* ZnAlPS (No. 160): DFT-r2SCAN rms displacement along one axis at 298 K (Zn) 0.102 Å, rms displacement along one axis at 298 K (Al) 0.086 Å, rms displacement along one axis at 298 K (P) 0.083 Å, rms displacement along one axis at 298 K (S) 0.087 Å
* chromium antimonate (No. 65): r2SCAN+U rms displacement along one axis at 298 K (Cr) 0.052 Å, rms displacement along one axis at 298 K (Sb) 0.049 Å, rms displacement along one axis at 298 K (O) 0.069 Å
* LiSr3RuO6 (R-3c): DFT-r2SCAN rms displacement along one axis at 298 K (Li) 0.152 Å, rms displacement along one axis at 298 K (Sr) 0.077 Å, rms displacement along one axis at 298 K (Ru) 0.060 Å, rms displacement along one axis at 298 K (O) 0.089 Å
* β-rhenium tetrachloride: r2SCAN+rVV10 rms displacement along one axis at 298 K (Re) 0.108 Å, rms displacement along one axis at 298 K (Cl) 0.142 Å
* TlSb₄F₁₃ (No. 82): DFT-r2SCAN rms displacement along one axis at 298 K (Tl) 0.204 Å, rms displacement along one axis at 298 K (Sb) 0.144 Å, rms displacement along one axis at 298 K (F) 0.174 Å
* Sc₅Hf₃N₈ (No. 166): DFT-r2SCAN rms displacement along one axis at 298 K (Sc) 0.054 Å, rms displacement along one axis at 298 K (Hf) 0.049 Å, rms displacement along one axis at 298 K (N) 0.059 Å
* Mg₂GeSe₄ (No. 121): r2SCAN+rVV10 rms displacement along one axis at 298 K (Mg) 0.134 Å, rms displacement along one axis at 298 K (Ge) 0.115 Å, rms displacement along one axis at 298 K (Se) 0.128 Å
* yttrium platinum borocarbide (No. 139): DFT-r2SCAN rms displacement along one axis at 298 K (Y) 0.085 Å, rms displacement along one axis at 298 K (Pt) 0.071 Å, rms displacement along one axis at 298 K (B) 0.082 Å, rms displacement along one axis at 298 K (C) 0.085 Å
* EuBi₂S₄ (No. 62): DFT-r2SCAN rms displacement along one axis at 298 K (Eu) 0.117 Å, rms displacement along one axis at 298 K (Bi) 0.120 Å, rms displacement along one axis at 298 K (S) 0.110 Å
* ammonia borane (No. 36): r2SCAN+rVV10 rms displacement along one axis at 298 K (N) 0.189 Å, rms displacement along one axis at 298 K (H) 0.262 Å, rms displacement along one axis at 298 K (B) 0.178 Å
* iridium(III) bromide (No. 12): r2SCAN+rVV10 rms displacement along one axis at 298 K (Ir) 0.099 Å, rms displacement along one axis at 298 K (Br) 0.120 Å
* Ag₂MgGeS₄ (No. 31): DFT-r2SCAN rms displacement along one axis at 298 K (Ag) 0.176 Å, rms displacement along one axis at 298 K (Mg) 0.130 Å, rms displacement along one axis at 298 K (Ge) 0.105 Å, rms displacement along one axis at 298 K (S) 0.123 Å
* BaCuScS₃ (No. 63): DFT-r2SCAN rms displacement along one axis at 298 K (Ba) 0.100 Å, rms displacement along one axis at 298 K (Cu) 0.106 Å, rms displacement along one axis at 298 K (Sc) 0.086 Å, rms displacement along one axis at 298 K (S) 0.086 Å
* TbBi₂O₄I (No. 123): DFT-r2SCAN rms displacement along one axis at 298 K (Tb) 0.077 Å, rms displacement along one axis at 298 K (Bi) 0.076 Å, rms displacement along one axis at 298 K (O) 0.085 Å, rms displacement along one axis at 298 K (I) 0.116 Å
* La2N2S (C2/c): DFT-r2SCAN rms displacement along one axis at 298 K (La) 0.075 Å, rms displacement along one axis at 298 K (N) 0.087 Å, rms displacement along one axis at 298 K (S) 0.084 Å
* CoCr₂SeS₃ (No. 44): DFT-r2SCAN rms displacement along one axis at 298 K (Co) 0.081 Å, rms displacement along one axis at 298 K (Cr) 0.074 Å, rms displacement along one axis at 298 K (Se) 0.077 Å, rms displacement along one axis at 298 K (S) 0.078 Å
* CdIn₄Br₆ (No. 128): r2SCAN+rVV10 rms displacement along one axis at 298 K (Cd) 0.151 Å, rms displacement along one axis at 298 K (In) 0.210 Å, rms displacement along one axis at 298 K (Br) 0.153 Å
* Sn₃TeSe₈ (No. 166): r2SCAN+rVV10 rms displacement along one axis at 298 K (Sn) 0.115 Å, rms displacement along one axis at 298 K (Te) 0.112 Å, rms displacement along one axis at 298 K (Se) 0.116 Å
* SrYAgTe₂S (No. 63): r2SCAN+rVV10 rms displacement along one axis at 298 K (Ag) 0.123 Å, rms displacement along one axis at 298 K (Sr) 0.110 Å, rms displacement along one axis at 298 K (Y) 0.095 Å, rms displacement along one axis at 298 K (Te) 0.096 Å, rms displacement along one axis at 298 K (S) 0.098 Å
* LuCu₂O₄ (No. 88): DFT-r2SCAN rms displacement along one axis at 298 K (Lu) 0.062 Å, rms displacement along one axis at 298 K (Cu) 0.064 Å, rms displacement along one axis at 298 K (O) 0.073 Å
* MnSbSe₄ (No. 10): r2SCAN+rVV10 rms displacement along one axis at 298 K (Mn) 0.100 Å, rms displacement along one axis at 298 K (Sb) 0.106 Å, rms displacement along one axis at 298 K (Se) 0.108 Å
* Nb₃Al₂N (No. 213): DFT-r2SCAN rms displacement along one axis at 298 K (Nb) 0.056 Å, rms displacement along one axis at 298 K (Al) 0.067 Å, rms displacement along one axis at 298 K (N) 0.065 Å
* VSbO4 (P21/c): DFT-r2SCAN rms displacement along one axis at 298 K (V) 0.056 Å, rms displacement along one axis at 298 K (Sb) 0.049 Å, rms displacement along one axis at 298 K (O) 0.070 Å
* MnSb2O4 (P42/mbc): r2SCAN+U rms displacement along one axis at 298 K (Mn) 0.107 Å, rms displacement along one axis at 298 K (Sb) 0.112 Å, rms displacement along one axis at 298 K (O) 0.128 Å